Calculated properties

Q: What does HSE06 hybrid DFT give for MgScCl4 in P-3m1?
A: The calculated min. direct gap is 1.47 eV.

Task: estimate the r2SCAN meta-GGA result for a (331)-oriented As8 Ga6 Pb1 Zn1 surface in F4̄3m.
Answer: surface energy 0.76 J/m²

Q: What does r2SCAN meta-GGA give for Hf3Si in I-4?
A: The ΔEf is -0.54 eV/atom.

Q: What does r2SCAN meta-GGA give for L12 ZrRh₃?
A: The magnetic moment is 0.00 μ_B/atom.

Task: estimate the r2SCAN meta-GGA result for Ba1 Co2 N3 Nb1 in P2₁/m.
Answer: crystallographic density Dx 6.70 g/cc, energy relative to the most stable decomposition products 104 meV/atom, cohesion energy 5.27 eV/atom and density of states at the Fermi energy 0.31 per eV per atom

Q: What does r2SCAN meta-GGA give for a (211)-oriented half-Heusler LiInGe surface?
A: The surface energy is 0.82 J/m².

Task: estimate the r2SCAN meta-GGA result for Cu2 Ge1 Pt1 in P4/mmm (without spin polarization).
Answer: ΔEf -0.12 eV/atom

Task: estimate the r²SCAN+rVV10 result for Co1 Te5 Ti2 in P3m1 (remark: the magnetic order is undecided).
Answer: magnetic moment 0.04 μ_B/atom

Task: estimate the HSE06 hybrid DFT result for Pd2SiS4 in P4/nmm.
Answer: calculated min. direct gap 1.68 eV

Task: estimate the HSE06 hybrid DFT result for B2 Be2 H4 O10 Y2 in P2₁.
Answer: calculated E_gap 6.57 eV

Task: estimate the r2SCAN meta-GGA result for the (110) surface of Cs2AuI in Fm-3m.
Answer: surface energy 0.15 J/m²

Task: estimate the r²SCAN+rVV10 result for Mg1 Sb2 Sn2 in C2 (without spin polarization).
Answer: calculated E_gap 0.15 eV